Simulation summary

compound  symmetry  system  functional  result  observed
B20 CoGe  P2$_1$3  -  r2SCAN meta-GGA  compression modulus 153 GPa  -
Y$_3$MoN$_5$  Pbcm  -  r2SCAN meta-GGA  calculated bandgap 1.72 eV  -
CoPd2Te2  Ibam  -  r2SCAN meta-GGA  modulus of rigidity 40 GPa; E-modulus 107 GPa  -
GdHfB$_4$  P6/mmm  -  r2SCAN meta-GGA  maximum local magnetic moment 7.07 μ_B; magnetization 0.00 T; magnitude of the spin polarisation of the Fermi-level density of states 0.00 %; min(E$_{non}$-FM) − E$_{FM}$ -13 meV per magnetic atom  -
Ag$_2$HfTiO$_5$  I4/mmm  -  r2SCAN meta-GGA  volume per atom 13.3 Å3/atom  -
Cu$_2$O  Fd$\bar{3}$m  -  r2SCAN+rVV10  volumetric mass density 3.27 g cm⁻³; cohesive energy of the solid 3.91 eV per atom  Cu2O (Pn-3m): cohesive energy 1094.4 kJ/mol (298.15 K, atomisation enthalpy at 298 K); Cu2O (cubic, Pn-3m): density 6 g/cm³ (298 K)
Pt2Al3Si  P4/nmm  (102) surface  r2SCAN meta-GGA  specific surface energy 1.24 J/m²  -
TiVAs$_2$  P$\bar{3}$m1  -  r2SCAN meta-GGA  volumetric mass density 5.98 g cm⁻³; energy relative to the most stable decomposition products 6 meV atom⁻¹; cohesive energy of the solid 4.63 eV per atom; D(E$_F$) 0.53 per eV per atom  -